DFT results

When Ge on Y's site next to a vacancy of O in cubic Y2O3 (space group Ia-3) (charge -2, spin 1/2, on the Y site with 6 O at a mean 2.28 Å, about C1 symmetry, nucleus: O with 3 Y at 2.11 to 2.19 Å, 3.3 Å from the atom with the most spin) is calculated with HSE, the PAW-sphere p spin population of the atom is 0.013 electrons. We ran HSE on B on Al's site next to Li on Al's site in wurtzite AlN (space group P63mc) (charge 0, spin 1, about C1 symmetry, nucleus: N with 3 Al at 1.89 to 1.90 Å and 1 Li at 2.27 Å, 3.46 Å from the atom with the most spin) and found that its PAW-sphere p spin population of the atom is 0.477 electrons.